First-principles data

| Compound | Space group | Case | Theory | Remark | Substitution energy [eV] |
|---|---|---|---|---|---|
| Zr2GeSiO8 | I-4 | Ta substituting for Zr (site 2 of 2), 1 in 4 | DFT-PBE | - | 3.45 |
| NbSSe | - | P(Se) in a sheet, substitution level 1/12 | MACE-MPA-0 (machine-learned potential) | - | 1.53 |
| SrAl2Si2 | P-3m1 | In(Si), substitution level 1/12 | PBEsol+D3(BJ) | doubtful: it includes the strain energy of another functional's geometry | 1.12 |
| BeCdSn2P4 | I-4 | Sb(Sn) (site 1 of 2), substitution level 1/8 | DFT-PBEsol | doubtful: it includes the strain energy of another functional's geometry | 1.36 |